At the r2SCAN+rVV10 level, the added Co atom (originally bonded to 3 Co) carrying 3 CO on Co(0001) with a single adatom (1.31 nm² cell) (remark: a state may be metastable) shows a number of remaining Co–surface bonds of 3.